DFT-PBEsol predicts that WMo2N3 [C2/m] has a volume of 9.9 Å³/atom.

DFT-PBE gives WPdSi [I4mm] a density of 12.16 g/cm³, a mean distance to the nearest neighbour of 2.566 Å, a lattice constant a of 2.932 Å, a lattice constant c of 10.11 Å and a mean distance from the Pd site to its 10 nearest neighbours of 2.757 Å.

DFT (LDA) gives Ge₇Si [Pmm2] (-1.5% isotropic strain within the (100) plane) a theoretical smallest direct gap of 0.334 eV.

SCAN gives IrCoNi₂Si₄ [Pm] (-2.4% isotropic strain within the (001) plane) a density of states within about 0.2 eV of the Fermi level of 0.320 states/eV per atom.

DFT-PBEsol gives MgMn₂Se₃ [Cmcm] (+3% equibiaxial strain in (001), other strain components zero) a magnetic moment of 0.00 μB/atom.

SevenNet-0 (machine-learned potential) predicts that YCd₂InO₅ [P6₃/mmc] has a shear modulus (Hill average) of 32.38 GPa, a Young's modulus (Hill average) of 88.92 GPa, an elastic constant C11 of 170.0 GPa, an elastic constant C12 of 105.1 GPa, an elastic constant C13 of 85.63 GPa and an elastic constant C33 of 160.7 GPa.

DFT (r2SCAN) predicts that Ag₂Cu₂Al [Immm] (-1.2% isotropic strain within the (100) plane) has a longest distance from Al to its first shell of neighbours of 2.859 Å and a strain normal to the (100) plane of 1.405 %.

DFT (LDA) gives WMoSe₂Te₂ [P6̄m2] a hole mass (harmonic mean over directions) of 0.586 m_e.

In experiments on Si3N4 (amorphous), the electron mass is 0.5 m_e (film, approximate value). GFN1-xTB (tight binding) predicts that β-silicon nitride (uniaxial strain ε = -2.4% along [11̄00]) has an electron effective mass of 1.31 m_e.

DFT-PBE predicts that Li2CoGeO4 [P2/m] (+2% uniaxial strain along [010], other dimensions held) has a largest spin moment on one atom of 2.549 μB, an energy relative to the unstrained cell of 3.247 meV/atom and a uniaxial stress, positive in tension of 5.859 GPa.

PBE+U gives Cs₂K₂Co₂O₅ [P2₁/c] a theoretical gap between filled and empty bands at the mesh's k-points, which can be wider than the band gap (0 if under 0.1 eV) of 1.48 eV.

SevenNet-0 (machine-learned potential) gives BaSrDyTaO6 [F-43m] a volume of 15.3 Å³/atom.

optB88-vdW gives InAlS₃ [Cm] a hole mass (harmonic mean over directions) of 0.773 m_e.

DFT-PBE predicts that TiMoN₂ [P3m1] has a volume of 12.1 Å³/atom.

DFT-PBEsol predicts that K2BiNbO6 [Pmm2] has a density of states within about 0.2 eV of the Fermi level of 0.256 states/eV per atom.

TPSS gives MoP (molybdenum phosphide) [P6₃/mmc] (wurtzite starting geometry) a density of states within about 0.2 eV of the Fermi level of 0.961 states/eV per atom and a mean Fermi velocity of 3.915 10⁵ m/s.